Task: estimate the rev-vdW-DF2 result for an OH adsorbate on Si-terminated NbSi2(10-12) bearing 13.7 O atoms nm⁻² (A = 1.53 nm²) (remark: this method missed its lab check on clean surfaces; the surface itself rearranges; the layer has a lower arrangement that the search missed; may include a further rebuilding of the surface).
Answer: formation energy (reference species: H2O(g), H2(g)) -2.57 eV

Task: estimate the DD-r2SCAN result for the vacancy–Be complex (Va_As–Be_Ga) in zinc-blende gallium(III) arsenide (lowest-energy configuration for each charge state).
Answer: relaxation volume of the defect with charge 0 -18.4 Å3, (dE_f/dε_∥)_min over orientations, (001) biaxial strain, tension positive, q = 0 69 meV/%, max. slope of formation energy vs. (001) biaxial tensile strain across orientational variants of the defect, charge 0 157 meV/%, rate of change of the formation energy with uniaxial-stress tensile strain along [110], q = 0, lowest value over orientations 12 meV/% and dE_f/dε for uniaxial stress ∥ [110] (ε > 0 in tension, q = 0, max. over orientations) 142 meV/%

Q: What does RPBE give for In diffusion along the coincidence interface of Ir(111) with O-terminated α-quartz SiO2(0001) (matched at 13:4 surface cells, rotated by 13.9°, SiO2 strained by -0.4% and -0.4%) (remark: the same calculation in r2SCAN missed its lab check; an idealized interface; metastable, as the host can rebuild around the defect)?
A: The E(In interstitial or interstitialcy) − E(most stable In state there) is 0.38 eV.

Task: estimate the r2SCAN meta-GGA result for the N–Al complex (N_i–Al_Ga) in hexagonal gallium(III) nitride (charge +3, atom: Ga with 4 N at 1.87 to 2.34 Å, 2.8 Å from the defect).
Answer: Ga Bader charge q (ground state) 1.56 e and defect-induced change in the Bader charge on gallium -0.05 e

Task: estimate the r2SCAN on HSE06 geometries result for C on Al's site next to Mg on Al's site in α-Al2O3 in R-3c (charge -1, spin 1/2, about C1 symmetry, nucleus: Mg with 6 O at 1.94 to 2.10 Å, part of the defect, 2.96 Å from the atom with the most spin).
Answer: ²⁵Mg quadrupolar coupling constant CQ 7.13 MHz and spin density integrated over the atom's Voronoi cell 0.002 electrons

Task: estimate the DFT (PBEsol) result for the band of the Si-O stretch of OH bonded to Hf and Si (one mode per cell) at the reacting site before the step O-HfBr3* + H2O → O-HfBr2(OH)* + HBr (earlier: HfBr4 binds at O-H and loses Br as HBr) on α-cristobalite SiO2(101) slab bearing 4.9 single silanols (≡Si-OH) per square nanometer of surface (simulation cell of 1.6 nm²) (remark: not checked against measurements; less sure, as it couples to atoms that were held; rough, from few k-points).
Answer: in-plane infrared intensity Ix + Iy per cell 440 km/mol

Q: What does PBEsol ΔSCF on r2SCAN+rVV10 geometries give for a C atom (in C8H24N4Ta; bonded to 3 H and N; one of 8 alike) of the adsorbed product of the step O-H* + Ta(NMe2)5 → O-Ta(NMe2)4* + HNMe2 on Ta2O5 (amorphous, 4.7 surface OH per nm²) (adsorbed at an areal density of 0.79/nm²) (remark: not checked against measurements; one small patch, and a learned potential made the glass; the surface is metastable, as it has a lower form; the product may have lower forms)?
A: The carbon 1s core-level binding-energy shift relative to C bonded to 3 H and N in gaseous Ta[N(CH3)2]5 is -0.98 eV.

Q: What does r2SCAN meta-GGA give for Ge diffusion along the Cu(111)/Ta-terminated WC-type TaN(0001) coincidence interface (near-coincidence 4:3 cell, rotated through 30°, TaN layer under -0.6% and -0.6% in-plane strain) (remark: this method missed its lab check; an idealized interface)?
A: The energy change on segregation from the lowest-energy site in bulk Cu (negative if energetically favourable) is -0.44 eV.

Q: What does harmonic transition-state theory on RPBE//rev-vdW-DF2 give for CH3OH* → CH2OH* + H* on Ru(0001) at a DMPD precoverage of 1.3 nm⁻² (1.59 nm² cell, dmpd: 2,4-dimethylpentadienyl)?
A: The log10 of the rate constant of the forward reaction in s⁻¹ at 200 °C is 4.5, the log10 of the rate constant of the forward reaction in s⁻¹ at 300 °C is 5.8, the log10 of the rate constant of the forward reaction in s⁻¹ at 400 °C is 6.8 and the log₁₀(k_−1/s⁻¹), reverse step, per site with θ = 1 for each reacting adsorbate, T = 300 °C is 6.0.

Q: What does HSE06 hybrid DFT give for Mn on the Mg site (Mn_Mg) in periclase (magnesia) (charge +1, spin 2, about D4h symmetry, nucleus: O with 1 Mn at 1.98 Å and 5 Mg at 2.12 to 2.26 Å, 1.98 Å from the atom with the most spin, mean of 4 alike)?
A: The isotropic hyperfine interaction with the oxygen-17 nucleus is -1.57 MHz, the ¹⁷O anisotropic hfi parameter (A∥ − a)/2 is 1.52 MHz, the e²qQ/h for ¹⁷O is -2.96 MHz, the asymmetry parameter η is 0.12, the spin density integrated over the atom's Voronoi cell is 0.013 electrons and the p-orbital spin population in the atom's PAW sphere is -0.002 electrons.

Q: What does a mean-field microkinetic model on r2SCAN+rVV10//rev-vdW-DF2 (worse than guessing on published processes) give for ZrSi2 grown by thermal ALD on Si-terminated ZrSi2(021) (indexed with c < a < b) from ZrF4 and SiH3Cl in sequence (doses: 10 Pa for 2 s then 100 Pa for 10 s, with 5 s purges) (remark: this model missed its lab check; some by-products' volatility is assumed; no growth of ZrSi2, with solid ZrCl3 favoured; that may be false, as this functional puts deposition too far uphill)?
A: The net growth per cycle (GPC) of Si at 200 °C is 0.00 atoms/nm² and the net growth per cycle (GPC) of Zr at 200 °C is 0.00 atoms/nm².

Task: estimate the r2SCAN meta-GGA result for the Si–N complex (Si_La–N_O) in hexagonal lanthana (charge -2, at a 6-fold site of O, C1 but nearly Cs symmetry, local vibrational mode: the 3rd highest of 3, mainly a stretch of O-Si).
Answer: fraction of the mode's kinetic energy on an O atom 1.76 Å from the defect's Si (larger fraction of 2 such atoms) 0.44, fractional contribution of the defect's silicon atom to the kinetic energy of the mode 0.31, mode kinetic energy fraction on O at 1.76 Å from the defect Si atom (lower value of 2 such neighbors) 0.06, mode KE fraction on one nearby O 0.02 and vibration angle of the defect's Si atom with respect to the c-axis 30 deg

Task: estimate the r2SCAN on r2SCAN+rVV10 geometries result for a surface In atom (bonded to 5 O, and to N of the adsorbate; 1.6 Å below the adsorbate-free surface's top heavy atom) beside reacted Hf(NMe2)4 (turned into C8H25HfN4 (with H from the slab, on In and O)) on In2O3(111) (bixbyite, hydroxylated, bridging OH: 3.4 nm⁻²) (adsorbed at an areal density of 0.56/nm²) (remark: other products may be lower).
Answer: ground-state q_Bader(In) 1.88 e and net Bader charge of the core-ionized indium atom, core-hole charge included 2.27 e

Q: What does r2SCAN meta-GGA give for an O atom (bonded to 1 Ga and 3 Zn; 3.00 Å from the defect) at an O vacancy holding one H (charge -1; as H on metal; the missing O was bonded to 2 Ga and 1 Zn; nearest metals Ga at 1.4 Å, Ga at 1.6 Å, Zn at 1.7 Å, Zn at 3.2 Å and Zn at 3.3 Å) in gallium zinc oxide (amorphous, 1 Ga per 5 Zn) (remark: such values missed their lab check; a learned potential made the glass; it may ionize in a larger cell; metals trap two of the electrons, and in HSE06 such forms are almost never as stable as charge +1)?
A: The ¹⁷O quadrupolar coupling constant C_Q is -1.94 MHz and the electric field gradient asymmetry parameter is 0.50.

Q: What does rev-vdW-DF2 give for Ru(acac)2 adsorbed on Al-terminated RuAl(100) precovered with 13.6 O per nm² (1.61 nm² cell, acac: acetylacetonate) (remark: the surface itself rearranges; the layer rearranges into a lower form than its reference; an adsorbed state may be short-lived; the layer has a lower arrangement that the search missed; the search may have missed a lower arrangement of the layer; may include a further rebuilding of the surface)?
A: The net charge of the adsorbed species by Bader analysis is -0.24 e, the work-function difference between the surface with and without the adsorbate is -1.40 eV and the largest harmonic frequency of the adsorbed species is 3091 cm^-1.

Task: estimate the RPBE//rev-vdW-DF2 result for IrF adsorbed on Ir(111) precovered with 3.9 N per nm² (1.03 nm² cell) (remark: the same calculation in rev-vdW-DF2 missed its lab check on clean surfaces).
Answer: formation energy referenced to solid Ir and gas-phase HF and H2 1.32 eV and ΔΔE_ads vs. clean surface (positive = weaker binding) 0.62 eV

Q: What does r2SCAN meta-GGA give for a Ga vacancy near the interface of HfO2 on GaN(0001) (6.1 Å into the GaN from interface 1, the Ga face, (0001), of GaN against HfO2, at a site bonded to 4 N) (remark: one site in one model; the same calculation in HSE06 missed its lab check)?
A: The defect transition level (0/-1) above EV of GaN is 0.93 eV.

Q: What does PBE0-D3(BJ) on r2SCAN+rVV10 geometries give for one He atom in vitreous CaMgSi2O6 (remark: not checked against measurements; a learned potential made the glass; in some cells what the saddle joins is unconfirmed, or the barrier is only a lower bound for its path)?
A: The median permeation barrier over 5 cells (highest point on the lowest-barrier path through the glass, relative to the free gas) is 0.86 eV and the median of ETS − E_min for diffusion over 5 cells (TS: highest point of the easiest path through the glass, min: lowest-energy site) is 0.82 eV.

Q: What does r2SCAN meta-GGA give for Mg interstitial in a-W39Si23N38 (largest-void insertion with ionic relaxation, mean of the per-site values) (remark: not checked against measurements; a learned potential made the glass; the glass settled further at some sites)?
A: The insertion energy relative to bulk Mg is -1.15 eV.

Task: estimate the r2SCAN+rVV10//rev-vdW-DF2 result for the reaction H2* + I* → HI* + H* on Mo(321) precovered with 6.3 I per nm² (1.11 nm² cell) (remark: the same calculation in rev-vdW-DF2 missed its lab check on clean surfaces' barriers; an adsorbed state may be short-lived; only an estimate, as no saddle converged).
Answer: energy barrier measured from the isolated adsorbed reactants 1.52 eV and ETS − E(separately adsorbed products) 0.88 eV

Task: estimate the HSE06 on r2SCAN geometries result for an O atom (bonded to 1 In and 3 Zn; 2.60 Å from the defect) at an O vacancy holding one H (charge -1; as H on metal; the missing O was bonded to 1 In and 3 Zn; nearest metals Zn at 1.7 Å, Zn at 1.9 Å, Zn at 2.0 Å, In at 2.4 Å and Zn at 3.6 Å) in a-In–Ga–Zn–O with cation ratio In:Ga:Zn = 1:1:4 (remark: such values missed their lab check; a learned potential made the glass; it may ionize in a larger cell; metals trap two of the electrons, and in HSE06 such forms are almost never as stable as charge +1; includes a lasting rearrangement of the glass; the sign means little, as η is near 1).
Answer: ¹⁷O quadrupolar coupling constant C_Q 2.05 MHz

Task: estimate the ωB97M-V//ωB97X-D3(BJ) result for gaseous BMe2Ph (name: dimethyl(phenyl)borane) (remark: not checked against measurements; more diffuse functions might bind the anion more).
Answer: adiabatic electron affinity EA_ad 0.03 eV and VDE of the anion 0.18 eV

Task: estimate the r2SCAN+rVV10 on r2SCAN geometries result for cleavage through a sheet of Li on Cu sites in the (100) plane of Cu in Fm-3m (3.92 Li per nm² or 1 per 4 primitive cells of the plane, neutral cell, cut between atomic planes 1.79 Å apart) (remark: not checked against measurements).
Answer: W_sep(with Li) − W_sep(pure) per Li atom for rigid cleavage -0.55 eV, peak cohesive stress in unrelaxed cleavage, approximated by the stress at r2SCAN's peak-stress opening 22.3 GPa and relative change in maximum cleavage stress with respect to the pristine crystal, estimated at the separation where the r²SCAN traction peaks -11.8 %

Task: estimate the RPBE result for a single Ta adatom on W(110) under 3% of biaxial compression (remark: not checked against measurements).
Answer: hopping diffusion barrier E_hop along the lowest-barrier direction 0.688 eV

Q: What does HSE06 hybrid DFT give for an F-containing O vacancy near the SiO2 interface with the 4H-SiC(11-20) face (0.6 Å into the a-SiO2 from interface 1) (remark: one site in one model; not checked against measurements)?
A: The energy released on binding a free F atom, with the defect in charge state +1 both before and after is 6.05 eV, the energy released on binding a free F atom, with the defect in charge state 0 both before and after is 3.28 eV, the F binding energy Eb (vs. free atom, positive = bound, EF at the 4H-SiC VBM) is 6.05 eV, the binding energy relative to an isolated F atom with the Fermi level at midgap of 4H-SiC (positive = bound) is 4.61 eV and the binding energy with respect to free atomic fluorine for a Fermi level at the 4H-SiC conduction-band edge (positive means favourable) is 4.52 eV.

Q: What does r2SCAN meta-GGA give for an O atom (bonded to 1 In and 2 Ga; 2.60 Å from the defect) at an O vacancy with one H 2.3 Å away (charge -1; as H on metal; the missing O was bonded to 2 In and 1 Ga; the metals nearest to the vacant site are Ga at 1.4 Å, In at 1.8 Å, In at 2.2 Å, Ga at 3.3 Å and Zn at 3.5 Å) in a-InGaZnO4 (cooling rate 3 K/ps) (remark: not checked against measurements; a learned potential made the glass; metals trap two of the electrons, and in HSE06 such forms are almost never as stable as charge +1; without the cell's charged background, about 0.2 eV higher per unit of positive charge; with the core hole its sign may differ)?
A: The initial-state oxygen 1s core-electron binding energy minus its mean value in the film without defects is -0.38 eV and the ΔEB(O 1s, initial state) with respect to the same site in the defect-free cell is 0.06 eV.

Task: estimate the DFT (PBEsol) result for Pr-doped tetragonal (P42/nmc) Hf0.5Zr0.5O2 with Pr on 18.8% of cation sites and compensating vacancies on 4.69% of O sites (cell and ions relaxed to zero stress, single Hf13Zr13Pr6O61 SQS cell) (remark: the same calculation in r2SCAN+rVV10 missed its lab check; the tetragonal cell is distorted, and is tetragonal only on average; the cell is held, and may deform if free; the atoms moved further after the cell was relaxed, which leaves some stress; nearer to cubic than to tetragonal).
Answer: average clamped static dielectric constant 29.6, lowest principal static dielectric constant at constant strain 27.6, intermediate principal low-frequency dielectric constant at constant strain, ionic plus electronic 29.3 and highest principal component of the static clamped-strain permittivity 32.0

Task: estimate the rev-vdW-DF2//r2SCAN+rVV10 result for the reaction Zn(C2H5)2(g) → ZnC2H5* + C2H5* (dissociative adsorption; ZnC2H5 goes to the P atom and C2H5 to the Ga atom) at two bonded surface atoms (bare Ga and bare P) on bare GaP (110) surface (simulation cell of area 1.25 nm²) (remark: not checked against measurements).
Answer: reactant adsorption energy (negative if bound) -0.87 eV and energy change on forming the product from the separated reactants -1.55 eV

Q: What does HSE06 on r2SCAN geometries give for an O atom (bonded to 1 In and 3 Zn; 3.74 Å from the defect) at an O vacancy holding one H (charge -1; as H on metal; the missing O was bonded to 1 In and 3 Zn; nearest metals Zn at 1.7 Å, Zn at 1.9 Å, In at 2.1 Å, Zn at 2.6 Å and Zn at 2.9 Å) in indium zinc oxide (amorphous, 1 In per 5 Zn) (remark: such values missed their lab check; a learned potential made the glass; it may ionize in a larger cell; metals trap two of the electrons, and in HSE06 such forms are almost never as stable as charge +1)?
A: The ¹⁷O quadrupolar coupling constant C_Q is 2.14 MHz.

Q: What does optB88-vdW on rev-vdW-DF2 geometries give for an ordered monolayer of the thiol C6HF5S (R-SH → RS* + H*, R = pentafluorophenyl, H* on a surface anion) on bare anatase TiO2(101) (3.45 molecules per nm², 2 per cell) (remark: not checked against measurements)?
A: The ΔE_rxn per molecule (vs uncoated surface + gas, negative if favourable) is -1.21 eV.

Q: What does HSE06 hybrid DFT give for the W–S complex (W_Hf–S_O) in baddeleyite-type hafnia (charge -1, spin 3/2, on the O site with 3 Hf at a mean 2.08 Å, about C1 symmetry, nucleus: O with 3 Hf at 2.04 to 2.11 Å, 3.0 Å from the atom with the most spin)?
A: The ¹⁷O principal hyperfine coupling constant (smallest in magnitude) is -5.48 MHz, the intermediate-magnitude principal value of the ¹⁷O hyperfine tensor is -5.83 MHz, the ¹⁷O A-tensor eigenvalue of largest magnitude is -9.52 MHz and the core spin-polarisation contribution to A_iso(¹⁷O) is 0.85 MHz.

Q: What does ωB97M-V/SMD//B3LYP-D4 give for the first intermediate in the aqueous cleavage of the B-O bond of B(OH)F-OSi(OH)3 (a cluster model of borosilicate glass) by HF with HCl (3 further explicit waters, etchant at 1 mol/L, its parts already together, associative path; at this point: adduct)?
A: The Wiberg bond index of the B–O bond to the leaving group is 0.79, the IAO atomic charge at the B centre is 1.02 e and the IAO atomic charge on the departing O atom is -0.91 e.